{"formula": "β-Si3N4(0001) bearing 6.0 NH2 groups and 6.0 NH groups per nm²", "case": "reaction CoCp(CO)2 → Co(C5H5)(CO)* + CO (neutral ligand's displacement), 1.50 nm² simulation cell", "xc": "r²SCAN+rVV10", "remark": "its electronic state is in doubt", "Bader net atomic charge on the reacting N atom, transition state [e]": -1.53, "Bader net atomic charge on the reacting Co atom, transition state [e]": 0.88, "Bader net atomic charge on the reacting C atom, transition state [e]": 0.92}
{"formula": "dissociation of adsorbed Co(CO)3(NO) into adsorbed Co(CO)3 and NO on the Co/Si-terminated CoSi(100) surface bearing 3.4 CO per nm²", "case": "periodic surface cell of 1.17 square nanometres", "xc": "harmonic transition-state theory on r²SCAN+rVV10//rev-vdW-DF2", "remark": "the same calculation in rev-vdW-DF2 missed its lab check on clean surfaces' barriers; an adsorbed state may be short-lived; it may split as it lands; the barrier may be too high, as the path starts above the reactants' lowest state; the slab's lower magnetic state isn't used; may be too fast, as any rise to the separated fragments isn't counted", "log10 k_fwd (s⁻¹) at 200 °C": 6.4, "log10 k_fwd (s⁻¹) at 300 °C": 7.5, "log10 k_fwd (s⁻¹) at 400 °C": 8.3}
{"formula": "single Re atom on Se-deficient freestanding monolayer 1H-MoSe2, one Se atom removed from the top surface", "xc": "RPBE on r²SCAN+rVV10 geometries", "remark": "not checked against measurements; the top is a crossing of two electronic states; from below, a trap on the path costs more to leave; assumes that the spin changes freely; this method shows no barrier at that structure", "energy barrier for penetration through the sheet from below, measured from the landing site [eV]": -0.13}
{"formula": "TiSi", "sg": "#62", "case": "tungsten hopping between interstitial positions, setting with b shortest and a longest", "xc": "optB86b-vdW on r²SCAN geometries", "remark": "not checked against measurements; a lower path may be missing", "migration energy along [010] [eV]": 1.05, "barrier to long-range 3D migration [eV]": 1.48, "solution energy at the highest saddle point, relative to bulk W [eV]": 6.69, "activation energy for migration as a true interstitial, with no stop on a host atom's site [eV]": 0.40}
{"formula": "CH3CHCHC* → CH2CHCHC* + H* step on a θ-CuAl2(101) slab with mixed Al/Cu termination", "xc": "rev-vdW-DF2", "C-H separation at the saddle point for the dissociating bond [Å]": 1.57, "magnitude of the imaginary frequency at the transition state in the rigid-slab approximation [cm^-1]": 998, "net Bader charge of the adsorbate at the transition state [e]": -2.15, "zero-point energy correction to the forward activation energy [eV]": -0.17}
{"formula": "Ge(111), with one H on each top Ge atom", "case": "etch step (*Ge)SiH2(OH) + H2O(g) → *GeH + SiH2(OH)2(g) (H2O breaking the last Si-Ge back bond), 1.25 nm² cell", "xc": "HSE06-D3(BJ)//r²SCAN+rVV10", "remark": "its k-points omit Γ, so the gap may be too wide", "E_LUMO − E_vac of the slab (after the step, any gaseous product desorbed) [eV]": -3.05}
{"formula": "unsupported (001) slab of rutile SnO2 (space group P42/mnm) containing 10 cation layers", "case": "1 HF adsorbed on each surface per 23 Å² cell", "xc": "LDA on r²SCAN+rVV10 geometries", "remark": "not checked against measurements", "surface energy per unit area (mean of both faces, relative to the crystal and free HF at 0 K) [J/m²]": 0.55, "E − E(bulk P42/mnm rutile + free HF) at 0 K [meV per cation]": 155.3, "integral adsorption energy per HF, starting from the uncovered film (negative for exothermic uptake) [eV]": -2.368}
{"formula": "Si", "case": "complex formed by substitutional boron and substitutional sulfur (B_Si–S_Si), overall spin moment 0 μB when the defect charge is +1, 1 μB when it is 0", "xc": "r2SCAN meta-GGA", "remark": "such values missed their lab check", "emission FWHM at 0 K for electron capture in charge state +1 [eV]": 0.07, "PL band width W(0 K) for hole capture by the 0 state [eV]": 0.08}
{"formula": "monoclinic HfO2(010) between Mo(110) electrodes with 5.6 more O per nm²", "case": "interstitial O (3.8 Å into the monoclinic HfO2(010) from the electrode's outer plane; nearest its centre are O at 0.0 Å, Hf at 2.1 Å and Hf at 2.1 Å) in a stack", "xc": "PBEsol on r²SCAN geometries", "remark": "atoms' shifts narrowly missed their lab check; one small model of the interface; includes a wider rearrangement of the stack; atoms move off their sites", "defect-induced O 1s BE shift in the initial-state approximation (one atom, 3.4 Å from the defect center) [eV]": -0.14, "defect-induced initial-state O 1s binding-energy shift for one atom 3.6 Å from the defect center (lower-valued of 2 site types at that distance) [eV]": -0.14, "defect-induced O 1s BE shift without final-state effects (one atom 3.6 Å from the defect center, higher signed value of the 2 site types there) [eV]": 0.00, "defect-induced Hf 4f BE shift in the initial-state approximation (one atom, 3.6 Å from the defect center) [eV]": -0.08}
{"formula": "zinc-blende SiC", "case": "complex formed by boron replacing carbon and boron replacing silicon (B_C–B_Si), 3C polytype, charge +1, spin 1/2, about Cs symmetry, nucleus: C with 4 Si at 1.88 to 1.89 Å, 6.16 Å from the atom with the most spin, mean of 2 alike", "xc": "HSE06 hybrid DFT", "remark": "probably depends on the cell's size", "¹³C hyperfine A-tensor eigenvalue closest to zero [MHz]": 0.25, "A(¹³C) principal value (second largest in magnitude) [MHz]": 0.27, "largest-magnitude principal value of the ¹³C hyperfine tensor [MHz]": 7.49, "core spin-polarisation contribution to the ¹³C Fermi contact term [MHz]": -2.69}
{"formula": "Be_i in amorphous Pd80Si20", "case": "geometry-optimized from the largest cavities, site average", "xc": "r2SCAN meta-GGA", "remark": "this method missed its lab check; a learned potential made the glass; single hops understate the barrier to diffusion", "lowest barrier for a single hop [eV]": 0.64}
{"formula": "InGaZnO4", "sg": "#10", "case": "complex formed by silicon replacing gallium and a vacant indium site (Si_Ga–Vac_In), ordered-cation cell, In site, coordination number 6 (O), d_avg = 2.19 Å, M = 2 μB (q = 0), M = 1 μB (q = -1)", "xc": "HISS", "remark": "one charge is never the lowest (negative U); the same atoms are lower as another defect; such values missed their lab check", "vertical emission energy for recombination of a conduction band electron with the defect in charge state 0 [eV]": 1.07, "vertical absorption energy for exciting an electron from the defect at charge -1 to the conduction band [eV]": 3.71, "vertical optical emission energy, defect to valence band, charge -1 before capture [eV]": 0.33, "vertical photoionisation energy for hole release from charge state 0 [eV]": 2.97}
{"formula": "C", "sg": "#227", "case": "complex formed by substitutional magnesium and substitutional nitrogen (Mg_C–N_C), charge +1, spin 1, about C3v symmetry, nucleus: Mg with 1 N at 1.80 Å and 11 C at 1.87 to 2.55 Å, part of the defect, 1.87 Å from the atom with the most spin", "xc": "DD-PBE0 on HSE06 geometries", "²⁵Mg nuclear quadrupole coupling constant [MHz]": -16.8, "net spin within the atom's Voronoi cell [electrons]": 0.127}
{"formula": "reaction of ScCl3 with PH3 to form Sc(PH2)Cl2 and HCl in the gas phase", "xc": "ωB97X-D3(BJ)", "length of the new scandium–phosphorus bond in the first reaction product [Å]": 2.50, "Mayer bond index for the Sc-P bond formed in the first product": 1.06, "Hirshfeld charge of Sc in the first product [e]": 0.65, "H-Cl distance (new bond, second product) [Å]": 1.28, "Mayer bond order of the second product's new hydrogen–chlorine bond": 0.99}
{"formula": "O vacancy near the SiO2/polar-Al0.25Ga0.75N interfaces", "case": "depth 2.7 Å in a-SiO2 from interface 2 with the N face (000-1) of Al0.25Ga0.75N, site with 2 Si neighbours, EF = EV(Al0.25Ga0.75N), referenced to isolated O2 molecules", "xc": "HSE06 hybrid DFT", "remark": "one site in one model; includes a wider rearrangement of the stack; not converged with the cell's size; not checked against measurements", "E_form(q = +2) [eV]": -1.22}
{"formula": "α-cristobalite SiO2(101) with 4.9 single silanols per nm²", "case": "C atom (in C7H9O3Ru; bonded to H, O and 2 C; one of 2 alike) of the adsorbed product of the step O-Ru(EtCp)* + O3 → O-Ru(EtCpO3)* (earlier: Ru(EtCp)(dmpd) binds at O-H and loses dmpd as Hdmpd; dmpd = 2,4-dimethylpentadienyl), coverage 0.61 per nm²", "xc": "HSE06 ΔSCF on r²SCAN+rVV10 geometries", "remark": "its lab check passed, but had no case like this; the product may have lower forms", "EB(C 1s) (adsorbate-free surface E_vac = 0, calibrated to one experimental line) [eV]": 292.10}